Computed values

Calculations on chlorine impurity diffusion along the Σ7 [-111](321) STGB of FCC copper with DFT (r2SCAN) (remark: this method missed its lab check; may depend on the cell's width) yield an activation energy in the easiest direction minus the bulk value of -0.46 eV and a ΔQ + E_seg for the direction of lowest activation energy, with ΔQ = Qgb − Q_bulk of -1.52 eV.